First-principles data

| compound | method | remark | energy relative to the P6/mmm structure [meV/atom] |
|---|---|---|---|
| face-centered cubic Ti | DFT-PBE | doubtful: it includes the strain energy of another functional's geometry | 63.35 |